{"formula": "Ta₄Nb₃Cr", "sg": "P4/mmm, No. 123", "xc": "DFT (r2SCAN)", "size of the spin moment per chromium atom with spin-orbit interaction included [μ_B]": 1.06}
{"formula": "AuS₂O₆F₂", "sg": "P1̄, No. 2", "xc": "r²SCAN+rVV10", "size of the spin moment per gold atom with spin-orbit interaction included [μ_B]": 0.53}
{"formula": "Ba₂EuWO₆", "sg": "R3̄, No. 148", "xc": "DFT (r2SCAN)", "size of the spin moment per europium atom with spin-orbit interaction included [μ_B]": 6.40, "spin contribution to the total magnetic moment with SOC [μB per formula unit]": 6.96}
{"formula": "Fe₂ZrI₈", "sg": "C2/m, No. 12", "xc": "r²SCAN+U+rVV10", "size of the spin moment per iron atom with spin-orbit interaction included [μ_B]": 3.55}
{"formula": "Tl₂NpW₃O₁₂", "sg": "R3̄m, No. 166", "xc": "DFT (r2SCAN)", "size of the spin moment per neptunium atom with spin-orbit interaction included [μ_B]": 2.39, "spin contribution to the total magnetic moment with SOC [μB per formula unit]": 2.84}
{"formula": "hübnerite (manganese(II) tungstate)", "xc": "r²SCAN+U", "size of the spin moment per manganese atom with spin-orbit interaction included [μ_B]": 4.18}
{"formula": "Cs3PaPu2S6", "sg": "C2/m", "xc": "r²SCAN+rVV10", "size of the spin moment per protactinium atom with spin-orbit interaction included [μ_B]": 0.91, "size of the spin moment per plutonium atom with spin-orbit interaction included [μ_B]": 4.77, "spin contribution to the total magnetic moment with SOC [μB per formula unit]": 11.61}
{"formula": "VAu3", "sg": "P4/mmm", "xc": "DFT (r2SCAN)", "size of the spin moment per vanadium atom with spin-orbit interaction included [μ_B]": 1.99}
{"formula": "Na3MnNp3S8", "sg": "R-3m", "xc": "DFT (r2SCAN)", "size of the spin moment per manganese atom with spin-orbit interaction included [μ_B]": 4.39, "size of the spin moment per neptunium atom with spin-orbit interaction included [μ_B]": 3.06, "spin contribution to the total magnetic moment with SOC [μB per formula unit]": 14.58}
{"formula": "Na₄ReO₅", "sg": "P1̄, No. 2", "xc": "DFT (r2SCAN)", "size of the spin moment per rhenium atom with spin-orbit interaction included [μ_B]": 0.40, "spin contribution to the total magnetic moment with SOC [μB per formula unit]": 0.96}
{"formula": "Mg₂RhPt₉", "sg": "P4/mmm, No. 123", "xc": "DFT (r2SCAN)", "size of the spin moment per rhodium atom with spin-orbit interaction included [μ_B]": 0.77}
{"formula": "Am₂PN₄", "sg": "Pnma, No. 62", "xc": "DFT (r2SCAN)", "size of the spin moment per nitrogen atom with spin-orbit interaction included [μ_B]": 0.16, "spin contribution to the total magnetic moment with SOC [μB per formula unit]": 10.67}
{"formula": "Fe4Pd15Sb", "sg": "P4/mmm", "xc": "DFT (r2SCAN)", "size of the spin moment per iron atom with spin-orbit interaction included [μ_B]": 3.58}
{"formula": "ytterbium sesquisulfide (Yb₂S₃)", "sg": "R3̄c, No. 167", "xc": "DFT (r2SCAN)", "size of the spin moment per ytterbium atom with spin-orbit interaction included [μ_B]": 0.65}
{"formula": "Yb3ScO6", "sg": "R-3", "xc": "DFT (r2SCAN)", "size of the spin moment per ytterbium atom with spin-orbit interaction included [μ_B]": 0.86, "spin contribution to the total magnetic moment with SOC [μB per formula unit]": 2.75}
{"formula": "VPt₄Zn₃", "sg": "P4/mmm, No. 123", "xc": "DFT (r2SCAN)", "size of the spin moment per vanadium atom with spin-orbit interaction included [μ_B]": 1.55}